Computed values

* Mo₂WVSi₈(010) in Cmm2, film thickness 3.9 Å: HISS+SOC density of electronic states g(E) within roughly 0.2 eV on either side of the Fermi level 0.599 states/eV per atom
* Au₂Sr₄N in I4/mmm: r²SCAN+SOC density of electronic states g(E) within roughly 0.2 eV on either side of the Fermi level 0.478 states/eV per atom
* Y3GeTe2 in P-3m1, (10-10) surface, 11.0 Å film: DFT (LDA) density of electronic states g(E) within roughly 0.2 eV on either side of the Fermi level 0.421 states/eV per atom
* Ir₃Si₂(11-20) in P-3m1, film thickness 7.9 Å: DFT (LDA) density of electronic states g(E) within roughly 0.2 eV on either side of the Fermi level 0.593 states/eV per atom
* Ga₃Zr₅(101) in I4/mcm, film thickness 4.8 Å: DFT (r2SCAN) density of electronic states g(E) within roughly 0.2 eV on either side of the Fermi level 0.959 states/eV per atom
* ScHfTe4 in P2/m: vdW-DF-cx density of electronic states g(E) within roughly 0.2 eV on either side of the Fermi level 0.371 states/eV per atom
* FeRhCo2 in I-4m2: r²SCAN+rVV10 density of electronic states g(E) within roughly 0.2 eV on either side of the Fermi level 0.704 states/eV per atom, mean Fermi velocity ⟨vF⟩ 3.987 10⁵ m/s, DOS spin polarization near EF -58.20 %, maximum spin magnetic moment on a single atom 3.079 μ_B
* PtNbGe(010) in P2₁/m, film thickness 5.8 Å: r²SCAN+SOC density of electronic states g(E) within roughly 0.2 eV on either side of the Fermi level 0.787 states/eV per atom